First-principles data

c-[CCCH2CH2CH(O)CHCH2CH2]* + O* → c-[CCCH2CH2CCH(O)CH2CH2]* + OH* on Ir(211) by rev-vdW-DF2 (remark: this method missed its lab check; a lower path, on which other bonds change too, may exist; a much lower path may exist) → activation barrier from the separately adsorbed reactants 2.37 eV
the reaction AlH3I* + TiI3* → TiHI3* + AlH2I* on Al-terminated γ-TiAl(110) by rev-vdW-DF2 (remark: this method missed its lab check; a bond is so stretched that an adsorbate may be little more than its pieces; the saddle is only one stage's, and another may be higher; DFT didn't follow the whole path) → activation barrier from the separately adsorbed reactants 0.19 eV
the reaction MoCl5* + B* → MoCl4* + BCl* on Mo(321) by rev-vdW-DF2 (remark: this method missed its lab check; the barrier may be far too high, as the path may not begin at the reactant's lowest pose; further bonds break past the saddle) → activation barrier from the separately adsorbed reactants 1.21 eV
elementary step TaI5* + SiI3* → TaI4* + SiI4* on Si-terminated TaSi2(10-12) by rev-vdW-DF2 (remark: this method missed its lab check; close to its periodic image, so may depend on the cell's size; a lower path, on which other bonds change too, may exist; the barrier may be far too high, as the path may not begin at the reactant's lowest pose; further bonds break past the saddle) → activation barrier from the separately adsorbed reactants 0.89 eV
conversion of adsorbed TiNBr2 and adsorbed hydrogen into adsorbed TiNBr and adsorbed HBr on N/Ti-terminated TiN(100) by RPBE//rev-vdW-DF2 (remark: freeing the products takes more than this barrier; only an estimate, as no saddle converged; a reactant or product has no intact minimum) → activation barrier from the separately adsorbed reactants 2.21 eV
reaction ScCl3* + AlH2* → AlH2Cl* + ScCl2* on the Al/Sc-terminated Al3Sc(111) surface by r²SCAN+rVV10//rev-vdW-DF2 (remark: the same calculation in rev-vdW-DF2 missed its lab check; the saddle is only one stage's, and another may be higher; DFT didn't follow the whole path; the top lies below the separated reactants or products) → activation barrier from the separately adsorbed reactants 0.65 eV
surface reaction Al(CH3CH(CH2)CH3)2(ads) + TiBr4(ads) → Al(CH3CH(CH2)CH3)2Br(ads) + TiBr3(ads) on Al-terminated Al3Ti(110) by optB88-vdW//rev-vdW-DF2 (remark: the same calculation in rev-vdW-DF2 missed its lab check; the program warned about an electronic state; close to its periodic image, so may depend on the cell's size; further bonds break past the saddle) → activation barrier from the separately adsorbed reactants 0.47 eV
surface reaction WHO2Cl(ads) + H(ads) → WO2Cl(ads) + H2(ads) on W(110) by optB88-vdW//rev-vdW-DF2 (remark: the same calculation in rev-vdW-DF2 missed its lab check; probably too high; only an estimate, as no saddle converged) → activation barrier from the separately adsorbed reactants 1.55 eV
reaction NH2* + NH* → NH3* + N* on Hf/N-terminated HfN(100) by optB88-vdW//rev-vdW-DF2 (remark: the same calculation in rev-vdW-DF2 missed its lab check; the program warned about an electronic state; the top lies below the separated reactants or products) → activation barrier from the separately adsorbed reactants 1.20 eV
the reaction CH2C(C)CHO* + O* → CH2C(C)CO* + OH* on Ru(10-15) by optB88-vdW//rev-vdW-DF2 (remark: the same calculation in rev-vdW-DF2 missed its lab check) → activation barrier from the separately adsorbed reactants 1.91 eV
Langmuir–Hinshelwood step TaF4(ad) + Al(CH3CH(CH2)CH3)3F(ad) → Ta(CH3CH(CH2)CH3)F4(ad) + Al(CH3CH(CH2)CH3)2F(ad) on Al-terminated Al3Ta(110) by r²SCAN+rVV10//rev-vdW-DF2 (remark: the same calculation in rev-vdW-DF2 missed its lab check; the barrier may be too low, as DFT didn't follow the whole path) → activation barrier from the separately adsorbed reactants 1.29 eV
reaction Sc(Me-amd)* + H* → Sc* + HMe-amd* on Sc/Si-terminated ScSi(010) (axes c < a < b), HMe-amd: N,N'-dimethylacetamidine, Me-amd: N,N'-dimethylacetamidinate by r²SCAN+rVV10//rev-vdW-DF2 (remark: the same calculation in rev-vdW-DF2 missed its lab check; the program warned about an electronic state) → activation barrier from the separately adsorbed reactants 2.88 eV
surface step SiCl* + H* → HCl* + Si* over Si-terminated MoSi2(112) (tetragonal phase) by RPBE//rev-vdW-DF2 (remark: the surface itself rearranges) → activation barrier from the separately adsorbed reactants 1.46 eV
reaction Ti(CH3CH(CH3)O)* + H* → Ti* + CH3CH(CH3)OH* on Si-terminated C54-TiSi2(111) by rev-vdW-DF2 (remark: this method missed its lab check; the saddle is only one stage's, and another may be higher; DFT didn't follow the whole path) → activation barrier from the separately adsorbed reactants 1.87 eV
Ti(CH3)2* + H* → Ti(CH3)* + CH4* on the Si-terminated TiSi(210) surface (b < c < a) by rev-vdW-DF2 (remark: this method missed its lab check; the saddle is only one stage's, and another may be higher; a lower minimum lies just before the saddle; DFT didn't follow the whole path) → activation barrier from the separately adsorbed reactants 0.70 eV
step in which adsorbed AlH3 and adsorbed CuI react to give adsorbed AlH3I and adsorbed Cu on Al-terminated θ-CuAl2(001) by optB88-vdW//rev-vdW-DF2 (remark: the same calculation in rev-vdW-DF2 missed its lab check) → activation barrier from the separately adsorbed reactants 0.52 eV